monoclinic Ca$_{7}$MgO$_{16}$V$_{8}$ in C2/m, window: 50 270 / HSE06 / strongest IR peak position (50–270 cm⁻¹, HSE06): 217 1/cm / I$_{IR}$ (strongest line within 50–270 cm⁻¹, HSE06): 253 km/mol per formula unit / HSE06 integrated infrared intensity per unit volume over the 50–270 cm⁻¹ region: 2.32 km/mol per Å³ / HSE06 intensity of the strongest IR-active mode in the 50–270 cm⁻¹ region, normalized to the summed IR intensity of the entire spectrum: 1 % / HSE06 maximum zone-center phonon frequency without the non-analytical term correction: 548 1/cm